DFT-r2SCAN gives PrBi2O4I (P4/mmm) an electronic permittivity of 6.08, an ionic permittivity of 25.9, a refractive index of 2.47, a birefringence of 0.232, a reflectance below the gap of 0.179 and an electronic polarisability of 23.4 Å³ per formula unit.
r²SCAN+U gives ScInMo2O8 (P-3m1) an electronic permittivity of 3.63, a refractive index of 1.91, a birefringence of 0.110, a reflectance below the gap of 0.097, an electronic polarisability of 23.8 Å³ per formula unit and a highest polar longitudinal frequency of 969 cm-1.
r²SCAN and r²SCAN+rVV10 gives Pb3SI3Br (P2_1/m) an electronic permittivity of 6.60, an ionic permittivity of 15.8, a refractive index of 2.57, a birefringence of 0.171, a reflectance below the gap of 0.193 and an electronic polarisability of 43.3 Å³ per formula unit.
DFT-HSE06 predicts that Sr4Mg3F14 (P-62m) has an electronic permittivity of 2.11, a refractive index of 1.45, a birefringence of 0.008, a reflectance below the gap of 0.034 and an electronic polarisability of 17.9 Å³ per formula unit.
DFT-HSE06 predicts that BaSe2F10 (C2/c) has an electronic permittivity of 2.45, a refractive index of 1.57, a birefringence of 0.100, a reflectance below the gap of 0.049 and an electronic polarisability of 14.1 Å³ per formula unit.
r²SCAN+U and HSE06 predicts that Fe5O4F8 (Cmmm) has an electronic permittivity of 4.01, an ionic permittivity of 8.49, a refractive index of 2.00, a birefringence of 0.470, a reflectance below the gap of 0.112 and an electronic polarisability of 23.0 Å³ per formula unit.
DFT-r2SCAN gives SrMgF4 (strontium magnesium tetrafluoride) (Cmc2_1) an electronic permittivity of 2.10, an ionic permittivity of 8.12, a refractive index of 1.45, a birefringence of 0.024, a reflectance below the gap of 0.033 and an electronic polarisability of 5.09 Å³ per formula unit.
DFT-HSE06 predicts that NH5FeP3O10 (C2/c) has an electronic permittivity of 2.55, a refractive index of 1.60, a birefringence of 0.059, a reflectance below the gap of 0.053 and an electronic polarisability of 18.1 Å³ per formula unit.
r²SCAN and r²SCAN+rVV10 predicts that PdGeSe3 (C2/m) has an electronic permittivity of 9.13, an ionic permittivity of 0.97, a refractive index of 3.02, a birefringence of 0.711, a reflectance below the gap of 0.253 and an electronic polarisability of 21.3 Å³ per formula unit.
DFT-HSE06 predicts that BiCuO3 (Pnma) has an electronic permittivity of 6.52, a refractive index of 2.55, a birefringence of 0.361, a reflectance below the gap of 0.191 and an electronic polarisability of 11.2 Å³ per formula unit.
DFT-HSE06 predicts that BaPdTe (I41md) has an electronic permittivity of 9.20, a refractive index of 3.03, a birefringence of 0.268, a reflectance below the gap of 0.254 and an electronic polarisability of 15.2 Å³ per formula unit.
DFT-r2SCAN gives CNGS (calcium niobium gallium silicate) an electronic permittivity of 3.36, an ionic permittivity of 21.6, a refractive index of 1.83, a birefringence of 0.086, a reflectance below the gap of 0.086 and an electronic polarisability of 29.7 Å³ per formula unit.
DFT-HSE06 predicts that LaYO3 (P21/m) has an electronic permittivity of 3.32, a refractive index of 1.82, a birefringence of 0.064, a reflectance below the gap of 0.085 and an electronic polarisability of 9.73 Å³ per formula unit.
DFT-HSE06 predicts that CaBi2O(BO3)2 (Pnma) has an electronic permittivity of 4.10, a refractive index of 2.03, a birefringence of 0.144, a reflectance below the gap of 0.115 and an electronic polarisability of 18.2 Å³ per formula unit.
r²SCAN+rVV10 and PBEsol+U gives MnTe (manganese monotelluride) (F-43m) an electronic permittivity of 6.75, an ionic permittivity of 1.95, a refractive index of 2.60, a birefringence of 0.000, a reflectance below the gap of 0.197 and an electronic polarisability of 9.68 Å³ per formula unit. In experiments on MnTe (P63/mmc), the refractive index is 3.26 (at 589 nm). In experiments on MnTe (hexagonal, P63/mmc), the electronic permittivity is 11.5 (single crystal, 300 K, unpolarised light, Kramers-Kronig of IR reflectance).
DFT-HSE06 predicts that Ca2ZnO3 (Cmc2_1) has an electronic permittivity of 3.18, a refractive index of 1.78, a birefringence of 0.020, a reflectance below the gap of 0.079 and an electronic polarisability of 8.85 Å³ per formula unit.